Calculated properties

* cubic Y2O3 (Ia-3), interstitial C: DFT-r2SCAN (remark: this charge state isn't settled) minimum C–O interatomic distance in charge state +4 1.28 Å, minimum C–O interatomic distance in charge state +3 1.36 Å, minimum C–O interatomic distance in charge state +1 1.42 Å, minimum C–O interatomic distance in charge state -2 1.49 Å
* MgAl2O4 spinel (Fd-3m), C on Al's site: DD-RSH-CAM minimum C–O interatomic distance in charge state +1 1.26 Å, Δr(C) from the lattice site, q = +1 1.10 Å, minimum C–O interatomic distance in charge state 0 1.35 Å, Δr(C) from the lattice site, q = 0 0.76 Å, minimum C–O interatomic distance in charge state -1 1.27 Å, Δr(C) from the lattice site, q = -1 1.48 Å
* hexagonal La2O3, C_i: DFT-r2SCAN minimum C–O interatomic distance in charge state +4 1.29 Å, minimum C–O interatomic distance in charge state 0 1.30 Å, minimum C–O interatomic distance in charge state -1 1.37 Å, minimum C–O interatomic distance in charge state -2 1.39 Å
* HfZrO4 (P-1), C on Hf's site, an ordered alloy: DFT-HSE06 (remark: this charge state isn't settled) minimum C–O interatomic distance in charge state 0 1.27 Å, Δr(C) from the lattice site, q = 0 1.31 Å, minimum C–O interatomic distance in charge state -1 1.36 Å, Δr(C) from the lattice site, q = -1 1.04 Å, minimum C–O interatomic distance in charge state -2 1.33 Å, Δr(C) from the lattice site, q = -2 0.90 Å
* O2Zr (Pca2_1), C_Zr: DFT-r2SCAN minimum C–O interatomic distance in charge state +4 1.26 Å, Δr(C) from the lattice site, q = +4 1.15 Å, minimum C–O interatomic distance in charge state +3 1.27 Å, Δr(C) from the lattice site, q = +3 1.28 Å, minimum C–O interatomic distance in charge state +1 1.28 Å, Δr(C) from the lattice site, q = +1 1.27 Å